{"compound": "orthorhombic Ho5Ni2In4", "space_group": "Pbam, #55", "method": "r²SCAN", "minimum Ho–Ni interatomic distance [Å]": 2.71, "minimum Ni–In interatomic distance [Å]": 2.82, "minimum Ho–In interatomic distance [Å]": 3.13}
{"compound": "triclinic MnMoF6", "space_group": "P-1, #2", "method": "r2SCAN+U", "minimum Mo–F interatomic distance [Å]": 1.95, "minimum Mn–F interatomic distance [Å]": 2.06}
{"compound": "tetragonal Tl2VCl5", "space_group": "P4/mmm, #123", "method": "r2SCAN+U+rVV10", "minimum V–Cl interatomic distance [Å]": 2.36, "minimum Tl–Cl interatomic distance [Å]": 3.41}
{"compound": "tetragonal Sc2Rh3Al", "space_group": "P4/mmm, #123", "method": "r²SCAN", "minimum Rh–Al interatomic distance [Å]": 2.64, "minimum Sc–Rh interatomic distance [Å]": 2.75}
{"compound": "monoclinic Hf4Ti2In3N3", "space_group": "C2/c, #15", "method": "r²SCAN", "minimum Ti–N interatomic distance [Å]": 2.15, "minimum Hf–N interatomic distance [Å]": 2.22, "minimum Hf–In interatomic distance [Å]": 3.04}
{"compound": "rhombohedral Ba2Pd2Au15", "space_group": "R-3m, #166", "method": "r²SCAN", "Pd–Pd nearest-neighbor distance [Å]": 2.73, "Au–Au nearest-neighbor distance [Å]": 2.76, "minimum Ba–Pd interatomic distance [Å]": 3.33}
{"compound": "orthorhombic LaRuAl", "space_group": "Pnma, #62", "method": "r²SCAN", "minimum Ru–Al interatomic distance [Å]": 2.63, "minimum La–Ru interatomic distance [Å]": 2.85}
{"compound": "orthorhombic V2O3F", "space_group": "Cmcm, #63", "method": "r2SCAN+U", "minimum V–O interatomic distance [Å]": 1.74, "minimum V–F interatomic distance [Å]": 1.99}
{"compound": "rhombohedral Li2Ba2TcO6", "space_group": "R-3m, #166", "method": "r²SCAN", "minimum Li–O interatomic distance [Å]": 1.79, "minimum Tc–O interatomic distance [Å]": 1.91, "minimum Ba–O interatomic distance [Å]": 2.88}
{"compound": "tetragonal La2MgAg", "space_group": "P4/mmm, #123", "method": "r²SCAN", "minimum La–Ag interatomic distance [Å]": 3.37, "minimum La–Mg interatomic distance [Å]": 3.37}
{"compound": "Eu3Al2As4", "space_group": "C2/c", "method": "r2SCAN+rVV10", "minimum Al–As interatomic distance [Å]": 2.45, "minimum Eu–As interatomic distance [Å]": 2.98}
{"compound": "La3IrIn5", "space_group": "P-62m", "method": "r²SCAN", "minimum Ir–In interatomic distance [Å]": 2.96, "minimum La–Ir interatomic distance [Å]": 2.96, "In–In nearest-neighbor distance [Å]": 3.02}
{"compound": "rhombohedral Cs2K3CuSb2", "space_group": "R-3m, #166", "method": "r2SCAN+rVV10", "minimum Cu–Sb interatomic distance [Å]": 2.50, "minimum K–Sb interatomic distance [Å]": 3.50, "minimum Cs–Cu interatomic distance [Å]": 3.60, "K–K nearest-neighbor distance [Å]": 3.77}
{"compound": "monoclinic Cs2TlPb2F7", "space_group": "C2/m, #12", "method": "r²SCAN", "minimum Pb–F interatomic distance [Å]": 2.32, "minimum Cs–F interatomic distance [Å]": 2.87, "minimum Tl–F interatomic distance [Å]": 2.93}
{"compound": "rhombohedral Bi4Po3S3", "space_group": "R3m, #160", "method": "r2SCAN+rVV10", "minimum Bi–S interatomic distance [Å]": 2.78, "minimum Bi–Po interatomic distance [Å]": 3.08}
{"compound": "La2MnIr3Sb4", "space_group": "P-4m2", "method": "r²SCAN", "minimum Ir–Sb interatomic distance [Å]": 2.61, "minimum Mn–Sb interatomic distance [Å]": 2.71, "minimum La–Sb interatomic distance [Å]": 3.46}
{"compound": "monoclinic MgFeF5", "space_group": "P2_1/c, #14", "method": "r2SCAN+U", "minimum Fe–F interatomic distance [Å]": 1.86, "minimum Mg–F interatomic distance [Å]": 1.93}
{"compound": "hexagonal PdZn2Al", "space_group": "P6_3/mmc, #194", "method": "r²SCAN", "minimum Pd–Al interatomic distance [Å]": 2.44, "minimum Pd–Zn interatomic distance [Å]": 2.59}
{"compound": "rhombohedral Ba6AuIn", "space_group": "R-3, #148", "method": "r²SCAN", "minimum Ba–Au interatomic distance [Å]": 3.29, "minimum Ba–In interatomic distance [Å]": 3.50}
{"compound": "Zr3Ru4P4", "space_group": "Immm", "method": "r²SCAN", "minimum Ru–P interatomic distance [Å]": 2.29, "minimum Zr–P interatomic distance [Å]": 2.76}
{"compound": "monoclinic CoIr", "space_group": "C2/m, #12", "method": "r²SCAN", "Co–Co nearest-neighbor distance [Å]": 2.56, "minimum Co–Ir interatomic distance [Å]": 2.58}
{"compound": "2H-LiTaS2", "space_group": "P63/mmc", "method": "r²SCAN", "minimum Ta–S interatomic distance [Å]": 2.49, "minimum Li–S interatomic distance [Å]": 2.55}
{"compound": "tetragonal Mg2FeRh5B2", "space_group": "P4/mbm, #127", "method": "r²SCAN", "minimum Rh–B interatomic distance [Å]": 2.14, "minimum Fe–Rh interatomic distance [Å]": 2.56, "minimum Mg–B interatomic distance [Å]": 2.61}
{"compound": "tetragonal GdBiCu2O2S2", "space_group": "P4mm, #99", "method": "r²SCAN", "minimum Bi–O interatomic distance [Å]": 2.27, "minimum Gd–O interatomic distance [Å]": 2.30, "minimum Cu–S interatomic distance [Å]": 2.36}
{"compound": "monoclinic ZnInGa4", "space_group": "C2/m, #12", "method": "r²SCAN", "Zn–Zn nearest-neighbor distance [Å]": 2.53, "minimum Zn–Ga interatomic distance [Å]": 2.57, "Ga–Ga nearest-neighbor distance [Å]": 2.62, "minimum In–Ga interatomic distance [Å]": 2.90}
{"compound": "SrPt5Ga2", "space_group": "Immm", "method": "r²SCAN", "minimum Pt–Ga interatomic distance [Å]": 2.45, "minimum Sr–Ga interatomic distance [Å]": 3.22}
{"compound": "HfZrFeCu", "space_group": "F-43m", "method": "r²SCAN", "minimum Hf–Fe interatomic distance [Å]": 2.78, "minimum Zr–Cu interatomic distance [Å]": 2.78}
{"compound": "rhombohedral K7CaGd2B15O30", "space_group": "R32, #155", "method": "r²SCAN", "minimum B–O interatomic distance [Å]": 1.33, "minimum Gd–O interatomic distance [Å]": 2.26, "minimum Ca–O interatomic distance [Å]": 2.35, "minimum K–O interatomic distance [Å]": 2.72}
{"compound": "tetragonal Hf4CuIn", "space_group": "P4/mmm, #123", "method": "r²SCAN", "minimum Hf–Cu interatomic distance [Å]": 2.82, "Hf–Hf nearest-neighbor distance [Å]": 3.08, "In–In nearest-neighbor distance [Å]": 3.13}
{"compound": "monoclinic HfZrFeSi2", "space_group": "C2/m, #12", "method": "r²SCAN", "minimum Fe–Si interatomic distance [Å]": 2.27, "minimum Hf–Si interatomic distance [Å]": 2.70, "minimum Zr–Si interatomic distance [Å]": 2.75}
{"compound": "tetragonal NpOs2Si2", "space_group": "I4/mmm, #139", "method": "r²SCAN", "minimum Os–Si interatomic distance [Å]": 2.39, "minimum Np–Os interatomic distance [Å]": 3.20}
{"compound": "tetragonal Ce2ThO6", "space_group": "I4/mmm, #139", "method": "r²SCAN", "minimum Ce–O interatomic distance [Å]": 2.37, "minimum Th–O interatomic distance [Å]": 2.40}